DFT results

LDA gives Rb₂Li₂GeO₄ (C2/m, no. 12) a calculated minimum vertical band gap of 2.862 eV.

M06-SX gives IrLiIn₂ (Fm3̄m, no. 225) a D(E) averaged from about 0.2 eV below to about 0.2 eV above EF of 0.269 states/eV per atom and a mean carrier speed at the Fermi energy of 12.31 10⁵ m/s.

SCAN predicts that MgAg₂SiSe₄ (I4̄2m, no. 121) has an E_form of -0.6 eV/atom.

PBEsol gives delafossite AgGaO₂ (R3̄m, no. 166) (ε_[11̄00] = -3%, uniaxial) an energy relative to the unstrained structure of 7.586 meV per atom and a σ (uniaxial, tension positive) of -6.443 GPa.

PET-OMat-S (machine-learned potential) gives HfRu₂Si₂ (I4/mmm, no. 139) a polycrystalline shear modulus in the Voigt-Reuss-Hill approximation of 73.47 GPa, a VRH Young's modulus of 195.6 GPa, an elastic stiffness constant C11 of 285.8 GPa, an elastic stiffness constant C12 of 142.6 GPa, an elastic stiffness constant C13 of 142.8 GPa and an elastic stiffness constant C33 of 305.5 GPa.

HSE06 gives TaPtAl (I4mm) (remark: without LO-TO splitting) a top zone-centre optical mode of 360 1/cm.

PBEsol+SOC predicts that W₂TiSe₄Te₂ (P3m1, no. 156) has a D(E) averaged from about 0.2 eV below to about 0.2 eV above EF of 0.399 states/eV per atom.

DD-PBE0 gives HfZrN₂O (I4mm, no. 107) a calculated electronic band gap of 3.0 eV.